Computed values

When gaseous AlH(OiPr) (name: hydrido(isopropoxo)aluminium) is calculated with binary-encounter-Bethe (BEB) theory on G0W0 levels//ωB97X-D3(BJ) (remark: not checked against measurements), the total electron-impact ionization cross section at 8 eV is 0.0112 Å², the total electron-impact ionization cross section at 10 eV is 0.359 Å², the total electron-impact ionization cross section at 12 eV is 0.873 Å², the total electron-impact ionization cross section at 15 eV is 2.41 Å², the total electron-impact ionization cross section at 20 eV is 5.67 Å² and the total electron-impact ionization cross section at 30 eV is 10.2 Å².

When an O atom (bonded to 1 In, 1 Ga and 1 Zn; 2.69 Å from the defect) at an O vacancy (charge +2; the missing O was bonded to 3 In and 1 Zn; nearest metals In at 2.3 Å, In at 2.3 Å, In at 2.4 Å, Zn at 2.8 Å and Zn at 3.3 Å) in a-InGaZnO (In:Ga:Zn = 2:1:3) is calculated with r²SCAN (remark: such values missed their lab check; a learned potential made the glass), the quadrupole coupling C_Q of ¹⁷O is 5.36 MHz and the field-gradient asymmetry η is 0.58.

When a gain peak (mostly the antisymmetric deformation of CH3 bonded to C; the higher in wavenumber of 2 such) in the infrared difference spectrum (after less before, reacting groups only, field normal to the surface, 20 cm-1 line width) of the step SiH3(NiPr2) → SiH3* + NiPr2* on Mo(110) with no preadsorbed species (computational cell 1.1 nm² in area) is calculated with r²SCAN+rVV10 (remark: not checked against measurements; the product may have lower forms), the infrared intensity gained (per cell, as that of one line of the same height) is 17 km/mol.

When gaseous Co(CO)2(NO)(OH2) (name: aquadicarbonyl(nitrosyl)cobalt) is calculated with G0W0@ωB97X-D3(BJ)//ωB97X-D3(BJ) (remark: not checked against measurements; spin-contaminated), the binding energy of occupied level 1 (counted from the highest, with levels of like energy grouped) is 7.7 eV, the binding energy of occupied level 2 (counted from the highest, with levels of like energy grouped) is 7.8 eV, the binding energy of occupied level 3 (counted from the highest, with levels of like energy grouped) is 8.3 eV, the binding energy of occupied level 4 (counted from the highest, with levels of like energy grouped) is 8.5 eV, the binding energy of occupied level 5 (counted from the highest, with levels of like energy grouped) is 8.7 eV and the binding energy of occupied level 6 (counted from the highest, with levels of like energy grouped) is 9.1 eV.